Simulation summary

Within r²SCAN+rVV10, V single atom on a free-standing 1H-MoS2 monolayer with a single O-for-S substitution in the top S layer (at the energy maximum along the penetration reaction coordinate) is found to have a shortest V-Mo distance of 2.35 Å and a deformation energy of the sheet of 6.78 eV.